Formula & System & Theory & Remark & Result \\
\hline
reaction Al(iPr-amd)(CH3)2* → Al(iPr-amd)(CH3)* + CH3* on Co(0001) & iPr-amd: N,N'-diisopropylacetamidinate & harmonic transition-state theory on RPBE//rev-vdW-DF2 & no saddle, as the path falls straight to the products & log₁₀(k_−1/s⁻¹), reverse step, per site with θ = 1 for each reacting adsorbate, T = 300 °C -4.2; reactive sticking coefficient at 300 °C (log10) -29.5 \\
bare Ir(111) surface & ordered monolayer of the phosphonic acid C6H7O3P (R-PO(OH)2 → RPO3* + H2, R = phenyl), surface density 4.49 molecules per nm², 2 in each cell & r2SCAN+rVV10 on rev-vdW-DF2 geometries & not checked against measurements; a thicker slab probably binds a little more strongly & reaction energy per molecule relative to the uncoated surface and gas-phase molecules (negative = favorable) -1.54 eV \\